DFT results

1. Li7AlNb2O10 (P1), (-111) surface: r²SCAN surface energy 0.98 J m⁻²
2. Mo2MgO7 (No. 14), (001) face: r²SCAN surface energy 0.21 J m⁻²